YNi5 (space group P6/mmm) by PBEsol -> net magnetic moment μ 0.22 μ_B/atom
Pt1 S2 Se2 Zr1 (space group P3m1, No. 156), Cl_S center (next to 3 Zr), 1 in 8 by LDA (remark: doubtful: it includes the strain energy of another functional's geometry) -> ΔE_sub -0.40 eV
Al4 N1 Sb3 (space group P-43m, No. 215) by PBEsol -> ΔH_f -0.14 eV/atom
Br1 O2 Pb1 Sb1(1 0 0) surface (space group I4mm, No. 107), 5.9 Å film by RPBE -> ionization energy 5.16 eV